SmPdSb2 (P4/nmm) / r2SCAN / density 8.54 g/cm³ / energy above competing phases 40 meV/atom / states at Fermi level 0.60 per eV per atom
NaInSnO4 (Pnma) / r²SCAN+rVV10 (remark: or more) / hole mass in the heaviest direction 50 mₑ
Mg/In co-doped cubic GaN (10^15 cm⁻³ Mg, 10^19 cm⁻³ In) annealed at 1020 °C after growth at 1020 °C, anion share 1 and a hydrogen pressure of 10^0 bar / VASP (PBEsol with hybrid band edges) (remark: hydrogen from H2 or its compound with the anion, whichever gives it the lower chemical potential) / acceptor level 0.127 eV
SrCaSi (Pnma) / r2SCAN / energy of formation -0.5 eV/atom